Relaxed structures from a DFT study of a regular Hf-O bond near the interface of orthorhombic Hf0.5Zr0.5O2(100) on amorphous SiO2

They can include metastable forms and reference structures, such as a clean host or a free molecule. Learned potentials proposed many of the starting structures, and made any amorphous part.

A reaction's end (FHHf25O174Si37Zr25), relaxed in r2SCAN:
263
Lattice="11.3069 0 0 0.0483 11.343 0 0 0 25.8547" pbc="T T T"
O 9.685 7.994 -0.001
O 11.185 10.275 0.029
O 6.73 1.069 0.156
O 2.874 6.008 0.161
O 4.944 7.651 0.221
O 7.263 8.841 0.244
O 9.305 1.885 0.278
O 0.342 6.782 0.311
O 4.873 4.115 0.398
O 2.445 10.92 0.367
Zr 2.421 1.846 0.948
Zr 9.111 4.124 0.941
Hf 1.091 4.975 0.94
Hf 3.555 9.299 1.05
Zr 11.294 8.61 1.185
Zr 4.645 5.84 1.293
Zr 6.833 10.693 1.269
Hf 10.465 0.616 1.433
Hf 5.91 2.779 1.357
Hf 8.23 7.402 1.394
O 8.799 10.742 1.733
O 4.252 1.595 1.771
O 10.917 3.686 1.819
O 6.598 6.197 1.849
O 1.863 8.446 1.872
O 7.69 3.323 2.425
O 2.029 3.417 2.435
O 5.318 10.089 2.399
O 0.939 1.094 2.456
O 8.899 5.613 2.576
O 9.912 7.931 2.554
O 6.484 1.025 2.742
O 3.21 5.59 2.664
O 4.163 7.92 2.651
O 11.039 10.24 2.682
O 0.703 6.127 2.928
O 5.29 4.033 2.999
O 7.484 8.683 2.955
O 3.011 10.727 3.025
O 9.787 1.622 3.105
Zr 4.597 0.513 3.618
Zr 0.264 2.859 3.615
Zr 7.063 5.121 3.648
Zr 2.426 7.335 3.617
Zr 9.271 9.703 3.719
Hf 7.95 1.82 4.018
Hf 3.431 4.085 4.021
Hf 10.31 6.306 4.01
Hf 5.65 8.598 3.957
Hf 1.258 10.89 3.98
O 3.496 1.993 4.452
O 10.333 4.245 4.508
O 5.823 6.538 4.459
O 1.242 8.8 4.491
O 8.092 11.107 4.521
O 0.51 1.29 5.03
O 5.067 10.345 5.032
O 7.297 3.564 5.059
O 2.755 5.822 5.125
O 9.573 8.099 5.053
O 1.681 3.563 5.232
O 8.473 5.837 5.215
O 6.184 1.304 5.336
O 3.943 8.092 5.255
O 10.715 10.391 5.27
O 4.688 4.259 5.714
O 0.187 6.527 5.713
O 6.965 8.818 5.666
O 2.478 11.088 5.714
O 9.169 2.023 5.756
Zr 2.311 1.81 6.29
Zr 9.112 4.092 6.299
Zr 4.578 6.357 6.283
Zr 0.079 8.639 6.272
Zr 6.858 10.898 6.291
Hf 10.369 0.642 6.612
Hf 8.127 7.435 6.589
Hf 3.656 9.688 6.614
Hf 5.863 2.888 6.666
Hf 1.37 5.144 6.66
O 6.436 6.237 7.103
O 1.933 8.566 7.124
O 4.143 1.746 7.189
O 10.956 3.981 7.16
O 8.684 10.844 7.172
O 0.83 1.138 7.601
O 9.895 7.965 7.643
O 7.63 3.445 7.723
O 3.153 5.665 7.699
O 5.41 10.246 7.671
O 8.789 5.7 7.843
O 11.039 10.226 7.827
O 2 3.403 7.943
O 4.288 7.988 7.859
O 6.534 1.17 7.985
O 0.755 6.275 8.342
O 7.514 8.574 8.317
O 9.77 1.767 8.424
O 5.243 3.966 8.425
O 3.068 10.829 8.373
Zr 6.952 5.237 8.916
Zr 2.511 7.445 8.885
Zr 9.218 9.749 8.892
Zr 4.751 0.655 8.975
Zr 0.179 2.904 8.957
Hf 1.22 10.843 9.143
Hf 10.215 6.444 9.189
Hf 5.703 8.728 9.293
Hf 7.937 1.948 9.356
Hf 3.428 4.06 9.355
O 1.21 8.783 9.648
O 5.711 6.635 9.692
O 10.315 4.381 9.826
O 3.537 1.986 9.999
O 8.295 11.299 9.976
O 0.631 1.232 10.113
O 9.61 8.173 10.24
O 2.736 5.841 10.266
O 5.131 10.478 10.288
O 7.303 3.723 10.417
O 8.408 5.999 10.406
O 10.716 10.401 10.364
O 3.881 8.226 10.531
O 6.196 1.471 10.637
O 1.605 3.562 10.635
O 7.037 8.986 10.92
O 0.03 6.577 11.021
O 9.167 2.235 11.149
O 4.672 4.318 11.059
O 2.254 10.857 11.11
Zr 2.179 1.567 11.521
Zr 9.044 4.31 11.507
Zr 4.487 6.428 11.46
Zr 0.144 8.699 11.453
Hf 10.001 0.441 11.666
Zr 6.761 10.98 11.695
Hf 1.243 5.283 11.857
Hf 8.232 7.589 11.855
Hf 5.914 3.068 12.113
O 6.392 6.45 12.213
O 1.842 8.308 12.323
Hf 3.393 9.536 12.276
O 10.87 4.013 12.522
O 0.27 1.501 12.615
O 8.48 11.151 12.61
O 3.014 5.84 12.85
O 9.908 8.216 12.893
O 10.989 10.369 12.95
O 3.46 0.946 12.979
O 8.795 5.845 13.003
O 6.086 1.293 13.146
O 4.609 7.813 13.097
O 5.205 10.399 13.12
O 7.44 3.859 13.235
O 1.897 3.28 13.274
Si 0.278 2.889 13.42
O 7.313 8.377 13.505
O 4.524 3.408 13.576
Si 6.092 7.368 13.655
Si 4.804 0.518 13.795
O 0.797 5.862 13.784
Si 10.356 9.316 14.023
Si 7.805 5.209 14.148
Si 2.273 6.116 14.34
O 2.888 9.786 14.265
Si 3.16 3.499 14.393
O 6.51 6.099 14.64
O 0.346 8.768 14.807
O 11.045 2.691 14.881
H 4.644 8.904 15.052
O 9.232 9.628 15.143
O 2.885 4.873 15.186
O 2.529 7.416 15.24
Si 1.907 8.919 15.204
O 4.772 0.67 15.423
F 5.383 8.407 15.381
O 2.856 2.333 15.481
O 8.692 4.997 15.483
O 0.383 0.288 15.979
Si 11.075 1.76 16.202
Si 4.101 1.827 16.378
O 9.538 7.362 16.438
O 5.049 3.154 16.537
O 9.521 1.559 16.603
Si 9.234 8.951 16.632
Si 9.415 5.774 16.718
O 1.811 9.545 16.716
O 10.807 5.006 17.042
Si 0.572 10.492 17.154
O 0.551 2.626 17.321
O 7.498 3.071 17.303
O 7.813 9.152 17.433
O 10.478 9.679 17.401
Si 6.041 3.581 17.745
O 3.676 1.391 17.885
Si 8.696 2.163 17.851
Si 11.083 3.809 18.115
O 6.099 5.156 18.143
O 8.639 5.582 18.108
O 0.886 11.327 18.508
O 8.063 0.938 18.679
O 9.73 3.094 18.696
Si 7.085 8.916 18.894
O 5.569 2.745 19.046
Si 7.339 5.81 19.002
O 5.47 9.067 19.178
Si 4.261 1.846 19.348
O 0.662 4.332 19.333
O 7.31 7.38 19.301
O 1.28 6.906 19.686
O 7.799 9.953 19.911
Si 8.445 0.062 19.978
Si 0.319 10.953 19.976
O 4.723 0.533 20.142
O 0.549 9.375 20.088
O 10.072 11.26 20.073
O 3.299 2.658 20.388
O 7.476 5.054 20.417
Si 1.162 5.438 20.366
O 3.088 8.738 20.402
Si 1.555 8.238 20.573
Si 4.696 8.795 20.602
O 2.63 5.097 20.917
O 0.988 0.447 21.137
O 5.081 4.369 21.194
O 7.98 0.878 21.267
O 5.192 7.439 21.342
Si 3.571 3.908 21.423
Si 4.693 0.158 21.723
Si 6.585 4.614 21.689
O 0.182 5.525 21.658
O 5.073 9.931 21.701
O 1.093 7.936 22.102
O 7.215 3.252 22.262
O 3.263 0.414 22.367
Si 7.237 1.657 22.433
Si 1.693 0.657 22.559
O 5.746 1.05 22.562
O 6.505 5.767 22.828
Si 0.461 6.619 22.829
Si 5.467 7.015 22.886
O 3.383 3.672 23.022
O 1.399 2.138 23.145
O 4.092 6.668 23.648
O 10.407 6.78 23.678
O 6.172 8.214 23.741
O 1.225 10.926 23.67
O 8.095 1.397 23.785
O 1.617 6.194 23.86
Si 2.513 2.854 24.126
Si 2.829 6.938 24.66
O 3.311 1.734 24.957
O 2.661 8.471 25.15
Si 5.88 8.676 25.244
Si 7.926 1.906 25.283
Si 10.192 6.449 25.266
Si 1.137 11.105 25.258
O 1.874 3.59 25.479
O 10.685 4.799 25.515
O 7.434 3.409 25.637
O 5.207 10.104 25.623
O 0.592 1.231 25.78
O 8.641 5.904 25.809

A reaction's end (FHHf25O174Si37Zr25), relaxed in r2SCAN:
263
Lattice="11.3069 0 0 0.0483 11.343 0 0 0 25.8547" pbc="T T T"
O 9.691 7.986 -0.002
O 11.193 10.266 0.024
O 6.741 1.061 0.146
O 2.876 5.999 0.148
O 4.941 7.644 0.206
O 7.265 8.827 0.238
O 9.314 1.878 0.268
O 0.351 6.776 0.303
O 2.457 10.916 0.348
O 4.877 4.106 0.398
Zr 2.431 1.843 0.936
Zr 9.121 4.116 0.942
Hf 1.097 4.974 0.95
Hf 3.56 9.291 1.045
Zr 11.306 8.601 1.18
Zr 4.651 5.837 1.283
Zr 6.845 10.686 1.261
Hf 10.474 0.608 1.427
Hf 5.918 2.772 1.355
Hf 8.239 7.392 1.394
O 8.808 10.731 1.726
O 4.261 1.581 1.76
O 10.927 3.675 1.817
O 6.602 6.19 1.85
O 1.875 8.434 1.87
O 0.954 1.081 2.446
O 7.702 3.311 2.423
O 2.042 3.404 2.435
O 5.336 10.074 2.396
O 8.908 5.605 2.577
O 4.181 7.904 2.643
O 9.927 7.919 2.551
O 6.491 1.016 2.737
O 3.219 5.578 2.656
O 11.052 10.231 2.672
O 0.714 6.115 2.923
O 5.303 4.021 2.999
O 7.5 8.666 2.957
O 3.027 10.709 3.007
O 9.798 1.609 3.099
Zr 4.608 0.495 3.609
Zr 0.278 2.846 3.612
Zr 7.08 5.105 3.648
Zr 2.445 7.325 3.616
Zr 9.287 9.691 3.716
Hf 7.959 1.806 4.017
Hf 3.447 4.072 4.016
Hf 10.324 6.296 4.013
Hf 5.668 8.583 3.955
Hf 1.274 10.877 3.97
O 3.519 1.98 4.446
O 10.348 4.237 4.501
O 5.848 6.524 4.476
O 1.252 8.787 4.478
O 8.102 11.09 4.515
O 0.532 1.273 5.016
O 5.09 10.333 5.032
O 7.31 3.551 5.053
O 2.779 5.809 5.123
O 9.59 8.087 5.053
O 1.701 3.546 5.225
O 8.485 5.822 5.225
O 3.956 8.082 5.237
O 6.208 1.292 5.347
O 10.732 10.381 5.254
O 9.189 2.013 5.74
O 4.702 4.241 5.717
O 0.212 6.514 5.709
O 6.978 8.799 5.673
O 2.508 11.069 5.702
Zr 2.337 1.794 6.283
Zr 9.132 4.076 6.299
Zr 4.599 6.348 6.277
Zr 0.1 8.627 6.26
Zr 6.871 10.88 6.296
Hf 10.386 0.632 6.595
Hf 8.143 7.419 6.604
Hf 3.693 9.673 6.613
Hf 5.871 2.876 6.674
Hf 1.394 5.125 6.657
O 10.981 3.962 7.147
O 1.977 8.549 7.099
O 4.161 1.723 7.194
O 6.443 6.227 7.164
O 8.695 10.842 7.162
O 0.846 1.129 7.576
O 9.922 7.942 7.632
O 7.641 3.431 7.705
O 3.178 5.653 7.708
O 5.437 10.229 7.7
O 4.37 7.938 7.822
O 11.045 10.211 7.793
O 2.035 3.393 7.937
O 8.823 5.679 7.857
O 6.527 1.166 8.005
O 0.786 6.227 8.341
O 7.538 8.538 8.327
O 9.778 1.768 8.405
O 5.26 3.982 8.444
O 3.089 10.806 8.373
Zr 6.996 5.217 8.93
Zr 2.553 7.437 8.852
Zr 9.236 9.729 8.879
Zr 4.753 0.623 8.989
Zr 0.217 2.898 8.95
Hf 1.218 10.825 9.114
Hf 10.269 6.44 9.193
Hf 7.964 1.917 9.331
Hf 5.718 8.691 9.345
Hf 3.449 4.037 9.379
O 1.192 8.737 9.569
O 10.336 4.364 9.836
O 8.265 11.271 9.939
O 3.551 1.991 9.961
O 5.903 6.623 9.995
O 0.619 1.226 10.066
O 9.691 8.174 10.216
O 2.756 5.837 10.305
O 10.712 10.394 10.33
O 7.339 3.683 10.361
O 8.459 6.004 10.415
O 3.897 8.15 10.361
O 5.13 10.429 10.35
O 1.617 3.573 10.63
O 6.173 1.432 10.677
O 7.099 8.959 10.935
O 0.105 6.587 11.032
O 4.722 4.355 11.113
O 2.061 10.743 11.067
O 9.165 2.175 11.15
Zr 2.185 1.487 11.506
Zr 9.044 4.246 11.464
Zr 4.388 6.463 11.468
Zr 0.355 8.748 11.454
Hf 10.034 0.39 11.657
Zr 6.791 10.962 11.671
Hf 8.418 7.64 11.812
Hf 1.246 5.256 11.88
Hf 5.813 2.925 12.155
O 2.026 8.38 12.309
O 10.846 4.001 12.544
Hf 3.473 9.867 12.46
O 3.538 0.638 12.571
O 0.26 1.472 12.591
O 8.539 10.978 12.557
O 3.033 5.823 12.898
O 8.646 5.839 12.888
O 4.759 7.939 12.886
O 10.047 8.178 12.872
O 11.07 10.357 12.963
O 7.365 3.816 13.143
O 6.333 1.256 13.283
O 1.866 3.222 13.294
O 5.475 10.335 13.329
Si 0.248 2.844 13.411
O 7.386 8.189 13.44
O 4.449 3.249 13.581
O 0.808 5.851 13.808
O 6.135 6.017 13.883
Si 7.573 5.236 13.954
Si 5.968 7.701 13.969
Si 10.447 9.285 14.019
O 2.818 9.899 14.319
Si 5.806 0.189 14.389
Si 3.108 3.412 14.422
Si 2.285 6.084 14.376
O 0.403 8.716 14.83
O 10.976 2.615 14.854
O 9.292 9.576 15.113
O 2.861 4.804 15.202
O 2.601 7.407 15.224
Si 1.963 8.907 15.241
F 7.081 10.996 15.232
O 8.243 5.233 15.424
O 2.803 2.234 15.493
O 5.619 8.148 15.477
O 4.831 0.673 15.58
H 6.233 8.767 15.889
O 0.341 0.253 16.003
Si 11.009 1.718 16.199
Si 4.053 1.811 16.423
O 9.501 7.35 16.427
O 9.451 1.521 16.597
O 4.938 3.189 16.558
Si 9.215 5.778 16.629
Si 9.239 8.942 16.616
O 10.55 4.872 16.812
O 1.81 9.509 16.762
O 7.413 3.058 17.249
Si 0.568 10.461 17.174
O 0.459 2.628 17.306
O 7.785 9.138 17.396
O 10.465 9.651 17.421
Si 5.971 3.593 17.735
Si 8.604 2.146 17.821
O 3.62 1.394 17.931
Si 10.934 3.828 18.018
O 6.033 5.17 18.126
O 8.557 5.582 18.077
O 0.887 11.308 18.519
O 7.964 0.942 18.672
O 9.625 3.091 18.668
Si 7.071 8.921 18.883
Si 7.271 5.815 18.991
O 5.53 2.765 19.051
O 0.489 4.501 19.179
O 5.46 9.098 19.175
O 7.271 7.385 19.29
Si 4.239 1.846 19.374
O 1.254 6.973 19.668
O 7.822 9.94 19.885
Si 8.408 0.078 19.962
Si 0.285 10.989 19.984
O 10.041 11.338 20.021
O 4.747 0.549 20.166
O 0.494 9.415 20.163
Si 1.078 5.487 20.289
O 3.267 2.634 20.416
O 7.415 5.05 20.397
O 3.064 8.787 20.394
Si 1.533 8.281 20.587
Si 4.674 8.818 20.594
O 2.533 5.053 20.812
O 0.94 0.499 21.141
O 5.005 4.418 21.175
O 7.927 0.859 21.266
O 5.162 7.452 21.325
Si 3.502 3.926 21.401
O 0.138 5.56 21.613
Si 4.678 0.16 21.743
Si 6.518 4.616 21.668
O 5.06 9.935 21.709
O 1.107 7.935 22.115
O 7.136 3.244 22.226
O 3.232 0.413 22.35
Si 7.201 1.655 22.435
Si 1.666 0.672 22.557
O 5.722 1.033 22.612
O 6.471 5.768 22.808
Si 0.452 6.614 22.815
Si 5.444 7.025 22.869
O 3.32 3.721 23.005
O 1.377 2.148 23.154
O 4.069 6.681 23.628
O 10.403 6.77 23.674
O 6.165 8.213 23.728
O 1.21 10.927 23.659
O 8.097 1.43 23.768
O 1.606 6.171 23.844
Si 2.495 2.871 24.122
Si 2.81 6.931 24.65
O 3.314 1.752 24.935
O 2.643 8.462 25.148
Si 5.883 8.669 25.236
Si 1.141 11.098 25.25
Si 7.933 1.907 25.277
Si 10.197 6.441 25.264
O 1.868 3.588 25.487
O 10.691 4.794 25.518
O 7.439 3.407 25.641
O 5.213 10.097 25.618
O 0.6 1.224 25.775
O 8.646 5.896 25.809

A reaction's end (FHHf25O174Si37Zr25), relaxed in r2SCAN:
263
Lattice="11.3069 0 0 0.0483 11.343 0 0 0 25.8547" pbc="T T T"
O 9.684 7.986 0.009
O 11.187 10.265 0.036
O 6.729 1.06 0.163
O 2.874 6.003 0.167
O 4.941 7.644 0.229
O 9.306 1.875 0.285
O 0.343 6.776 0.318
O 7.261 8.834 0.254
O 4.873 4.108 0.404
O 2.445 10.916 0.378
Zr 2.42 1.838 0.96
Zr 9.112 4.116 0.95
Hf 1.091 4.971 0.958
Hf 3.554 9.297 1.07
Zr 11.295 8.601 1.194
Zr 4.644 5.833 1.302
Zr 6.834 10.687 1.28
Hf 10.465 0.606 1.442
Hf 5.908 2.772 1.365
Hf 8.229 7.393 1.402
O 8.8 10.733 1.741
O 4.252 1.585 1.778
O 10.918 3.676 1.827
O 6.598 6.188 1.854
O 1.862 8.437 1.883
O 7.69 3.312 2.432
O 2.028 3.406 2.445
O 5.319 10.077 2.409
O 0.941 1.082 2.465
O 8.899 5.603 2.581
O 9.913 7.92 2.562
O 6.484 1.015 2.75
O 3.205 5.578 2.668
O 4.163 7.909 2.66
O 11.039 10.23 2.691
O 0.702 6.115 2.933
O 5.289 4.024 3.005
O 7.485 8.671 2.966
O 3.012 10.713 3.029
O 9.787 1.611 3.113
Zr 4.598 0.502 3.629
Zr 0.265 2.847 3.625
Zr 2.427 7.324 3.629
Zr 7.064 5.111 3.654
Zr 9.273 9.691 3.73
Hf 7.95 1.808 4.026
Hf 3.43 4.075 4.029
Hf 10.309 6.297 4.018
Hf 5.651 8.586 3.967
Hf 1.259 10.878 3.99
O 3.494 1.982 4.457
O 10.332 4.234 4.513
O 5.822 6.526 4.462
O 1.243 8.787 4.501
O 8.093 11.094 4.528
O 0.509 1.278 5.039
O 5.067 10.333 5.04
O 7.298 3.553 5.065
O 2.755 5.81 5.133
O 9.573 8.088 5.061
O 1.681 3.552 5.238
O 8.474 5.827 5.216
O 6.186 1.291 5.341
O 3.943 8.078 5.263
O 10.719 10.377 5.283
O 4.689 4.246 5.719
O 0.186 6.514 5.72
O 6.963 8.805 5.678
O 2.478 11.077 5.718
O 9.169 2.007 5.763
Zr 2.309 1.798 6.298
Zr 9.113 4.08 6.303
Zr 4.584 6.343 6.292
Zr 0.081 8.624 6.286
Zr 6.86 10.887 6.3
Hf 10.366 0.625 6.624
Hf 8.127 7.423 6.595
Hf 3.651 9.674 6.621
Hf 5.866 2.877 6.672
Hf 1.368 5.133 6.671
O 6.446 6.217 7.095
O 1.93 8.553 7.138
O 4.144 1.734 7.186
O 10.955 3.962 7.164
O 8.684 10.824 7.179
O 0.831 1.121 7.612
O 7.637 3.427 7.729
O 3.157 5.651 7.703
O 9.894 7.953 7.652
O 5.409 10.234 7.677
O 8.796 5.686 7.839
O 11.038 10.212 7.849
O 1.995 3.391 7.947
O 4.282 7.981 7.863
O 6.534 1.158 7.992
O 7.514 8.561 8.336
O 9.767 1.745 8.432
O 5.252 3.953 8.428
O 0.758 6.264 8.35
O 3.063 10.813 8.375
Zr 6.969 5.218 8.921
Zr 2.518 7.421 8.906
Zr 9.219 9.728 8.914
Zr 4.747 0.642 8.975
Zr 0.175 2.885 8.963
Hf 10.205 6.435 9.196
Hf 1.221 10.829 9.158
Hf 3.436 4.05 9.348
Hf 5.699 8.717 9.29
Hf 7.939 1.927 9.366
O 5.707 6.621 9.638
O 1.221 8.774 9.673
O 10.327 4.361 9.83
O 3.519 1.969 9.966
O 8.27 11.271 9.978
O 0.615 1.212 10.134
O 2.746 5.817 10.268
O 9.589 8.152 10.255
O 5.117 10.466 10.294
O 7.313 3.699 10.424
O 8.436 5.973 10.396
O 10.716 10.382 10.398
O 3.907 8.188 10.538
O 1.607 3.548 10.641
O 6.187 1.461 10.651
O 0.035 6.559 11.018
O 6.985 8.962 10.973
O 4.649 4.254 11.067
O 2.305 10.868 11.112
O 9.187 2.213 11.159
Zr 2.196 1.568 11.514
Zr 9.052 4.3 11.516
Zr 4.623 6.38 11.482
Zr 0.116 8.66 11.464
Hf 10.028 0.434 11.7
Zr 6.755 10.983 11.7
Hf 1.276 5.279 11.819
Hf 8.117 7.532 11.909
Hf 5.928 3.066 12.134
O 6.461 6.271 12.091
Hf 3.423 9.485 12.199
O 1.839 8.284 12.317
O 10.901 4.036 12.528
O 0.305 1.512 12.647
O 8.485 11.131 12.609
O 3.043 5.835 12.825
O 9.854 8.206 12.9
O 3.494 1.097 12.98
O 8.821 5.819 13.023
O 10.997 10.349 12.989
O 4.65 7.777 13.103
O 5.148 10.424 13.099
O 6.102 1.287 13.171
O 7.489 3.808 13.242
O 1.913 3.359 13.308
Si 0.306 2.915 13.429
O 4.58 3.483 13.633
O 7.259 8.301 13.61
Si 4.788 0.54 13.796
O 0.814 5.967 13.79
Si 10.328 9.283 14.023
Si 7.789 5.188 14.129
Si 5.965 7.498 14.063
O 2.751 9.941 14.127
Si 2.305 6.126 14.264
Si 3.197 3.559 14.408
O 6.449 6.002 14.596
O 0.338 8.692 14.799
O 11.05 2.724 14.885
Si 1.853 9.108 15.115
O 2.935 4.97 15.196
O 2.659 7.539 15.179
O 9.24 9.623 15.167
O 4.735 0.7 15.426
H 3.626 7.651 15.399
O 2.856 2.418 15.51
O 8.659 5.018 15.492
F 5.287 8.023 15.46
O 0.358 0.312 15.986
Si 11.06 1.793 16.201
Si 4.095 1.862 16.388
O 9.542 7.364 16.465
O 9.508 1.594 16.602
O 5.053 3.179 16.561
Si 9.395 5.772 16.725
Si 9.239 8.95 16.656
O 1.811 9.611 16.661
O 10.79 5.003 17.046
Si 0.56 10.529 17.167
O 0.545 2.635 17.332
O 7.497 3.095 17.334
O 10.493 9.681 17.413
O 7.82 9.159 17.455
Si 6.039 3.599 17.773
O 3.665 1.417 17.892
Si 8.693 2.178 17.867
Si 11.077 3.817 18.129
O 8.632 5.586 18.124
O 6.09 5.175 18.174
O 0.896 11.34 18.522
O 8.067 0.94 18.68
O 9.732 3.096 18.72
Si 7.086 8.922 18.914
Si 7.34 5.82 19.028
O 5.566 2.753 19.066
O 5.469 9.061 19.187
O 0.667 4.345 19.335
O 7.324 7.391 19.328
Si 4.254 1.856 19.36
O 1.288 6.912 19.694
O 7.788 9.968 19.928
Si 8.445 0.073 19.986
Si 0.321 10.957 19.99
O 4.711 0.533 20.142
O 0.558 9.38 20.088
O 10.072 11.256 20.069
O 3.296 2.664 20.406
O 7.478 5.06 20.439
Si 1.166 5.444 20.377
O 3.09 8.74 20.414
Si 1.556 8.242 20.587
Si 4.698 8.796 20.615
O 2.633 5.103 20.927
O 0.983 0.451 21.153
O 5.083 4.372 21.214
O 7.993 0.901 21.27
Si 3.572 3.913 21.442
O 5.194 7.44 21.354
Si 4.692 0.162 21.724
Si 6.585 4.619 21.711
O 0.182 5.53 21.663
O 5.078 9.937 21.706
O 1.083 7.942 22.11
O 7.219 3.259 22.283
O 3.263 0.415 22.372
Si 7.241 1.663 22.443
Si 1.694 0.658 22.575
O 5.749 1.057 22.555
O 6.505 5.773 22.847
Si 0.458 6.621 22.84
Si 5.465 7.018 22.901
O 3.379 3.677 23.038
O 1.4 2.14 23.156
O 4.088 6.67 23.655
O 10.403 6.773 23.687
O 1.229 10.923 23.679
O 8.093 1.389 23.794
O 6.168 8.221 23.751
O 1.618 6.197 23.863
Si 2.513 2.854 24.141
Si 2.827 6.939 24.673
O 3.31 1.729 24.965
O 2.658 8.47 25.162
Si 7.926 1.898 25.293
Si 10.191 6.441 25.277
Si 5.877 8.674 25.258
Si 1.138 11.098 25.269
O 1.874 3.584 25.494
O 10.687 4.793 25.526
O 7.435 3.401 25.644
O 5.205 10.1 25.638
O 0.591 1.224 25.789
O 8.641 5.896 25.816
